Simulation summary

According to DD-r2SCAN, the N–vacancy complex (N_C–V_C) in 4H-SiC (No. 186) (hk configuration on the C sublattice, M = 0 μB (q = +3) and 1 μB (q = +2), metastable geometry in the +2 charge state) (remark: the pair isn't bound at some charges; such values missed their lab check) has a vertical emission energy for recombination of a conduction band electron with the defect in charge state +3 of 1.69 eV, an E_abs for electron photoemission to the conduction band from q = +2 (vertical) of 2.88 eV, an E_em^vert (h⁺ capture, initial q = +2) of 0.63 eV and a vertical photoionisation energy for hole release from charge state +3 of 1.82 eV.
According to DFT (r2SCAN), Si on Ga's site next to a vacancy of In in InGaZnO4 (P2/m) (with its cations ordered, on the In site with 6 O neighbours at a mean 2.19 Å, net spin 2 μB at charge +2 and 1 μB at charge +1) (remark: the same atoms are lower as another defect; such energies were too low in their lab check) has a vertical emission energy for recombination of a conduction band electron with the defect in charge state +2 of 0.10 eV and a vertical photoionisation energy for hole release from charge state +2 of 1.69 eV.
At the HISS level, a N interstitial in zinc-blende GaAs (No. 216) (μ_tot(q = 0) = 1 μB, μ_tot(q = -1) = 0 μB) (remark: such values missed their lab check) shows a vertical emission energy for recombination of a conduction band electron with the defect in charge state 0 of 0.13 eV, an E_abs for electron photoemission to the conduction band from q = -1 (vertical) of 1.01 eV, an E_em^vert (h⁺ capture, initial q = -1) of 0.71 eV and a vertical photoionisation energy for hole release from charge state 0 of 1.59 eV.
At the DD-r2SCAN level, the Si–H complex (Si_N–H_i) in β-Si3N4 (3-coordinate N site, mean N–Si bond length 1.74 Å, spin-only moments 0 μB (charge +2) and 1 μB (charge +1), charge +2 in a higher-lying local minimum) (remark: one charge is never the lowest (negative U); the pair isn't bound at some charges; such values missed their lab check) shows a vertical emission energy for recombination of a conduction band electron with the defect in charge state +2 of 3.25 eV, an E_abs for electron photoemission to the conduction band from q = +1 (vertical) of 6.49 eV, an E_em^vert (h⁺ capture, initial q = +1) of 0.46 eV and a vertical photoionisation energy for hole release from charge state +2 of 3.70 eV.
At the hybrid DFT (HSE06) level, N on the O site in cubic Y2O3 (No. 206) (μ_tot(q = +2) = 1 μB, μ_tot(q = +1) = 0 μB) (remark: one charge is never the lowest (negative U); the spin is unsure; such energies were too low in their lab check) shows a vertical emission energy for recombination of a conduction band electron with the defect in charge state +2 of 2.31 eV and an E_abs for electron photoemission to the conduction band from q = +1 (vertical) of 4.93 eV.
At the HISS level, Co on the Ti site in anatase TiO2 (No. 141) (overall spin moment 1 μB when the defect charge is 0, 2 μB when it is -1, metastable arrangement when it is -1) (remark: the same atoms are lower as another defect; a lower electronic state was found; the host also self-traps holes; such values missed their lab check) shows an E_em^vert (h⁺ capture, initial q = -1) of 0.47 eV and a vertical photoionisation energy for hole release from charge state 0 of 2.69 eV.
At the DFT (r2SCAN) level, Cr on the La site in hexagonal La2O3 (overall spin moment 4 μB when the defect charge is -1, 5 μB when it is -2, metastable arrangement when it is -1) (remark: one charge is never the lowest (negative U); the spin is unsure; the host also self-traps holes; such energies were too low in their lab check) shows an E_em^vert (h⁺ capture, initial q = -2) of 2.54 eV.
At the DFT (r2SCAN) level, the Al–vacancy complex (Al_Ga–V_Ga) in wurtzite GaN (μ_tot(q = 0) = 3 μB, μ_tot(q = -1) = 2 μB) (remark: the spin is unsure; such energies were too low in their lab check) shows a vertical emission energy for recombination of a conduction band electron with the defect in charge state 0 of 1.04 eV, an E_abs for electron photoemission to the conduction band from q = -1 (vertical) of 1.79 eV, an E_em^vert (h⁺ capture, initial q = -1) of 0.58 eV and a vertical photoionisation energy for hole release from charge state 0 of 1.33 eV.
At the HISS level, the N–vacancy complex (N_O–V_Ga) in monoclinic Ga2O3 (CN(Ga site) = 4 O at 1.84 Å on average, CN(O site) = 3 Ga at 1.87 Å on average, total moment 2 μ_B in the 0 charge state and 1 μ_B in the -1 charge state) (remark: one charge is never the lowest (negative U); the host also self-traps holes; such values missed their lab check) shows an E_em^vert (h⁺ capture, initial q = -1) of 1.84 eV.
At the hybrid DFT (HSE06) level, the S–Li complex (S_O–Li_i) in α-quartz SiO2 (μ_tot(q = 0) = 1 μB, μ_tot(q = -1) = 0 μB) (remark: one charge is never the lowest (negative U); such energies were too low in their lab check) shows a vertical emission energy for recombination of a conduction band electron with the defect in charge state 0 of 0.52 eV, an E_abs for electron photoemission to the conduction band from q = -1 (vertical) of 4.52 eV, an E_em^vert (h⁺ capture, initial q = -1) of 3.30 eV and a vertical photoionisation energy for hole release from charge state 0 of 7.30 eV.
At the HISS level, a Ga interstitial in cubic GaP (μ_tot(q = 0) = 1 μB, μ_tot(q = -1) = 0 μB) (remark: one charge is never the lowest (negative U); such values missed their lab check) shows a vertical emission energy for recombination of a conduction band electron with the defect in charge state 0 of 0.27 eV, an E_abs for electron photoemission to the conduction band from q = -1 (vertical) of 0.88 eV, an E_em^vert (h⁺ capture, initial q = -1) of 1.66 eV and a vertical photoionisation energy for hole release from charge state 0 of 2.27 eV.
According to HISS, the Ti–H complex (Ti_Hf–H_i) in baddeleyite-type HfO2 (overall spin moment 0 μB when the defect charge is -1, 1 μB when it is -2, metastable arrangement when it is -1) (remark: one charge is never the lowest (negative U); the pair isn't bound at some charges; the host also self-traps holes; such values missed their lab check) has an E_em^vert (h⁺ capture, initial q = -2) of 2.95 eV and a vertical photoionisation energy for hole release from charge state -1 of 5.29 eV.
At the DFT (r2SCAN) level, the Ga–vacancy complex (Ga_Al–V_N) in w-AlN (μ_tot(q = +1) = 0 μB, μ_tot(q = 0) = 1 μB) (remark: such energies were too low in their lab check) shows a vertical emission energy for recombination of a conduction band electron with the defect in charge state +1 of 0.65 eV, an E_abs for electron photoemission to the conduction band from q = 0 (vertical) of 2.33 eV, an E_em^vert (h⁺ capture, initial q = 0) of 2.58 eV and a vertical photoionisation energy for hole release from charge state +1 of 4.26 eV.
According to HISS, Nb on the In site in zinc-blende InP (μ_tot(q = +1) = 1 μB, μ_tot(q = 0) = 2 μB) (remark: such values missed their lab check) has a vertical emission energy for recombination of a conduction band electron with the defect in charge state +1 of 0.93 eV, an E_abs for electron photoemission to the conduction band from q = 0 (vertical) of 1.27 eV, an E_em^vert (h⁺ capture, initial q = 0) of 0.46 eV and a vertical photoionisation energy for hole release from charge state +1 of 0.80 eV.
At the HISS level, Ru on the In site in bixbyite In2O3 (In site, CN = 6 (O), d_avg = 2.18 Å, M = 3 μB (q = +2), 2 μB (q = +1)) (remark: such values missed their lab check) shows a vertical emission energy for recombination of a conduction band electron with the defect in charge state +2 of 1.19 eV and an E_abs for electron photoemission to the conduction band from q = +1 (vertical) of 2.83 eV.
According to DD-r2SCAN, a vacancy on the N sublattice in h-BN (μ_tot(q = +1) = 0 μB, μ_tot(q = 0) = 1 μB) (remark: such values missed their lab check) has a vertical emission energy for recombination of a conduction band electron with the defect in charge state +1 of 2.09 eV, an E_abs for electron photoemission to the conduction band from q = 0 (vertical) of 3.86 eV, an E_em^vert (h⁺ capture, initial q = 0) of 2.88 eV and a vertical photoionisation energy for hole release from charge state +1 of 4.64 eV.
According to DD-r2SCAN, the Ga–Fe complex (Ga_Si–Fe_i) in Si-I (μ_tot(q = +1) = 4 μB, μ_tot(q = 0) = 3 μB) (remark: such values missed their lab check) has a vertical emission energy for recombination of a conduction band electron with the defect in charge state +1 of 0.88 eV, an E_abs for electron photoemission to the conduction band from q = 0 (vertical) of 1.04 eV, an E_em^vert (h⁺ capture, initial q = 0) of 0.11 eV and a vertical photoionisation energy for hole release from charge state +1 of 0.27 eV.
According to hybrid DFT (HSE06), Ag on the Sn site in rutile SnO2 (μ_tot(q = 0) = 1 μB, μ_tot(q = -1) = 2 μB) (remark: such energies were too low in their lab check) has a vertical emission energy for recombination of a conduction band electron with the defect in charge state 0 of 0.54 eV, an E_abs for electron photoemission to the conduction band from q = -1 (vertical) of 2.23 eV, an E_em^vert (h⁺ capture, initial q = -1) of 0.63 eV and a vertical photoionisation energy for hole release from charge state 0 of 2.32 eV.
At the DD-r2SCAN level, Ta on the Zr site in baddeleyite (ZrO2) (μ_tot(q = +1) = 0 μB, μ_tot(q = 0) = 1 μB) (remark: the host also self-traps holes; such values missed their lab check) shows an E_em^vert (h⁺ capture, initial q = 0) of 4.06 eV and a vertical photoionisation energy for hole release from charge state +1 of 5.76 eV.
According to hybrid DFT (HSE06), the vacancy–H complex (V_Si–H_i) in zinc-blende Si0.5Ge0.5 (No. 216) (ordered alloy, total magnetic moment 2 μB for q = -1 and 1 μB for q = -2) (remark: the spin is unsure; such energies were too low in their lab check) has a vertical emission energy for recombination of a conduction band electron with the defect in charge state -1 of 0.09 eV, an E_abs for electron photoemission to the conduction band from q = -2 (vertical) of 0.40 eV, an E_em^vert (h⁺ capture, initial q = -2) of 0.69 eV and a vertical photoionisation energy for hole release from charge state -1 of 1.01 eV.
According to DFT (r2SCAN), a vacancy of O next to a vacancy of O in HfZrO4 (Pc) (on the O site with 2 Hf + 1 Zr neighbours at a mean 2.11 Å and the O site with 2 Hf + 2 Zr neighbours at a mean 2.19 Å, net spin 0 μB at charge +2 and 1 μB at charge +1) (remark: a lower electronic state was found; such energies were too low in their lab check) has a vertical emission energy for recombination of a conduction band electron with the defect in charge state +2 of 0.32 eV and an E_abs for electron photoemission to the conduction band from q = +1 (vertical) of 2.55 eV.
At the DD-r2SCAN level, Cu on the Hf site in zircon-type HfSiO4 (μ_tot(q = -1) = 2 μB, μ_tot(q = -2) = 1 μB) (remark: such values missed their lab check) shows a vertical emission energy for recombination of a conduction band electron with the defect in charge state -1 of 5.19 eV, an E_abs for electron photoemission to the conduction band from q = -2 (vertical) of 7.66 eV, an E_em^vert (h⁺ capture, initial q = -2) of 0.92 eV and a vertical photoionisation energy for hole release from charge state -1 of 3.40 eV.
According to DD-r2SCAN, Mg on Al's site next to interstitial H in α-Al2O3 (R-3c) (net spin 1 μB at charge -1 and 0 μB at charge -2, in a metastable form at charge -1) (remark: one charge is never the lowest (negative U); the pair isn't bound at some charges; such values missed their lab check) has a vertical emission energy for recombination of a conduction band electron with the defect in charge state -1 of 1.09 eV, an E_abs for electron photoemission to the conduction band from q = -2 (vertical) of 6.52 eV, an E_em^vert (h⁺ capture, initial q = -2) of 3.63 eV and a vertical photoionisation energy for hole release from charge state -1 of 9.06 eV.
At the HISS level, a Se interstitial in zinc-blende ZnSe (μ_tot(q = +1) = 1 μB, μ_tot(q = 0) = 0 μB) (remark: such values missed their lab check) shows a vertical emission energy for recombination of a conduction band electron with the defect in charge state +1 of 1.91 eV, an E_abs for electron photoemission to the conduction band from q = 0 (vertical) of 2.69 eV, an E_em^vert (h⁺ capture, initial q = 0) of 0.17 eV and a vertical photoionisation energy for hole release from charge state +1 of 0.95 eV.